Relaxed structures from a DFT study of these cases:
- Cu in place of one Ti atom in the top plane of the Ti(0001) surface
- Cu in place of one Ti atom 2.2 Å below the Ti(0001) surface
- Cu in place of one Ti atom 4.5 Å below the Ti(0001) surface

They can include metastable forms, forms that only their symmetry keeps from distorting, and reference structures, such as a clean host or a free molecule. Many lattices were held, and may come from another functional. Learned potentials proposed many of the starting structures, and made any amorphous part.

A slab (1 Cu and 41 Ti atoms), relaxed in rev-vdW-DF2 with the first 14 atoms held:
42
Lattice="7.7096 0 0 -3.8548 6.6767 0 0 0 25" pbc="T T F"
Ti 6.058 0.318 5.5
Ti 1.101 1.272 5.5
Ti 3.855 2.225 5.5
Ti -1.101 3.179 5.5
Ti 1.652 4.133 5.5
Ti 4.405 5.087 5.5
Ti -0.551 6.041 5.5
Ti 4.406 0.636 7.805
Ti -0.551 1.59 7.805
Ti 2.203 2.543 7.805
Ti 4.956 3.497 7.805
Ti 0 4.451 7.805
Ti 2.753 5.405 7.805
Ti -2.203 6.359 7.805
Ti 1.107 1.281 10.137
Ti 3.862 2.219 10.137
Ti -1.1 3.18 10.132
Ti -0.559 6.04 10.137
Ti 6.057 0.301 10.151
Ti 1.669 4.141 10.151
Ti 4.393 5.098 10.151
Ti 4.418 0.636 12.427
Ti -0.567 1.578 12.416
Ti 2.202 2.553 12.427
Ti 4.958 3.522 12.416
Ti 0.023 4.442 12.416
Ti -2.205 6.353 12.428
Ti 2.756 5.407 12.546
Ti 6.067 0.319 14.819
Ti 1.096 1.275 14.756
Ti 3.865 2.236 14.756
Ti -1.097 3.181 14.755
Ti 1.656 4.141 14.82
Ti 4.407 5.086 14.819
Ti -0.541 6.034 14.756
Ti 4.381 0.63 16.944
Ti -0.509 1.609 16.928
Ti 2.231 2.524 16.944
Ti 4.958 3.46 16.927
Ti -0.027 4.476 16.926
Cu 2.759 5.409 16.924
Ti -2.188 6.391 16.944

A slab (1 Cu and 41 Ti atoms), relaxed in rev-vdW-DF2 with the first 14 atoms held:
42
Lattice="7.7096 0 0 -3.8548 6.6767 0 0 0 25" pbc="T T F"
Ti 6.058 0.318 5.5
Ti 1.101 1.272 5.5
Ti 3.855 2.225 5.5
Ti -1.101 3.179 5.5
Ti 1.652 4.133 5.5
Ti 4.405 5.087 5.5
Ti -0.551 6.041 5.5
Ti 4.406 0.636 7.805
Ti -0.551 1.59 7.805
Ti 2.203 2.543 7.805
Ti 4.956 3.497 7.805
Ti 0 4.451 7.805
Ti 2.753 5.405 7.805
Ti -2.203 6.359 7.805
Ti 3.854 2.216 10.133
Ti 1.645 4.14 10.134
Ti 4.416 5.09 10.132
Ti 6.045 0.34 10.152
Ti 1.09 1.248 10.153
Ti -1.075 3.181 10.152
Ti -0.55 6.041 10.182
Ti 4.37 0.627 12.448
Ti -0.552 1.589 12.447
Ti 2.194 2.564 12.397
Ti 4.938 3.477 12.398
Ti 0.011 4.483 12.447
Ti 2.78 5.403 12.396
Ti -2.179 6.328 12.449
Cu -0.542 6.042 14.636
Ti 6.042 0.213 14.739
Ti 1.2 1.31 14.736
Ti -1.178 3.249 14.736
Ti 3.851 2.223 14.797
Ti 1.667 4.136 14.791
Ti 4.412 5.081 14.794
Ti 4.367 0.554 16.837
Ti -0.548 1.594 16.782
Ti -0.039 4.536 16.823
Ti -2.096 6.368 16.82
Ti 2.207 2.537 16.988
Ti 4.972 3.5 16.98
Ti 2.753 5.414 16.982

A slab (1 Cu and 41 Ti atoms), relaxed in rev-vdW-DF2 with the first 14 atoms held:
42
Lattice="7.7096 0 0 -3.8548 6.6767 0 0 0 25" pbc="T T F"
Ti 6.058 0.318 5.5
Ti 1.101 1.272 5.5
Ti 3.855 2.225 5.5
Ti -1.101 3.179 5.5
Ti 1.652 4.133 5.5
Ti 4.405 5.087 5.5
Ti -0.551 6.041 5.5
Ti 4.406 0.636 7.805
Ti -0.551 1.59 7.805
Ti 2.203 2.543 7.805
Ti 4.956 3.497 7.805
Ti 0 4.451 7.805
Ti 2.753 5.405 7.805
Ti -2.203 6.359 7.805
Ti 3.818 2.217 10.112
Ti 1.664 4.171 10.112
Ti 4.433 5.058 10.112
Ti -0.55 6.041 10.132
Ti 6.079 0.363 10.162
Ti 1.053 1.268 10.161
Ti -1.072 3.139 10.162
Ti 4.386 0.691 12.392
Cu -0.547 1.589 12.432
Ti 2.162 2.585 12.397
Ti 4.943 3.438 12.397
Ti 0.061 4.441 12.391
Ti 2.814 5.42 12.397
Ti -2.238 6.311 12.392
Ti 6.074 0.35 14.688
Ti 1.069 1.266 14.688
Ti -1.077 3.149 14.689
Ti -0.547 6.039 14.715
Ti 3.815 2.212 14.772
Ti 1.666 4.174 14.771
Ti 4.442 5.056 14.773
Ti 4.434 0.596 16.883
Ti -0.547 1.587 16.854
Ti 2.17 2.532 16.882
Ti 4.985 3.468 16.882
Ti -0.042 4.447 16.882
Ti 2.766 5.438 16.882
Ti -2.178 6.398 16.883
